DFT results

GGA-PBEsol predicts that cubic MgYPdAu (space group F-43m) has an incompressibility of 97 GPa.
PET-OMat-S (machine-learned potential) predicts that Zr2PtAl3 (space group Cmmm) has an incompressibility of 121 GPa.
BEEF-vdW predicts that SrIr2In2 (space group I4/mmm) has an incompressibility of 88 GPa.
PET-MAD-S 1.6 (machine-learned potential) gives triclinic In<sub>2</sub>AlGaTe<sub>6</sub> (space group P1) an incompressibility of 23 GPa.